DFT results

Compound & Space group & Functional & Result \\
\hline
Cs2Hg6S7 & P42nm & r2SCAN+rVV10 & number of electrons in occupied 5p states per Cs atom 6.0; occupied Cs 5p band center relative to the valence band maximum -8.07 eV; number of electrons in occupied 5d states per Hg atom 9.9; occupied Hg 5d band center relative to the valence band maximum -6.42 eV; number of electrons in occupied 3p states per S atom 5.0; occupied S 3p band center relative to the valence band maximum -2.25 eV \\
Pd8CuSi2 & C2/m & DFT (r2SCAN) & average Bader volume of Pd 16.0 Å^3; average Bader volume of Cu 12.0 Å^3; average Bader volume of Si 9.3 Å^3 \\
Ag$_{9}$Mg$_{3}$La$_{2}$ & C222, orthorhombic & DFT (r2SCAN) & average Bader volume of La 22.7 Å^3; average Bader volume of Mg 6.9 Å^3; average Bader volume of Ag 24.7 Å^3 \\
V$_{9}$Sb$_{7}$O$_{32}$ & P$\bar{1}$, triclinic & hybrid DFT (HSE06) & theoretical energy gap 1.4 eV \\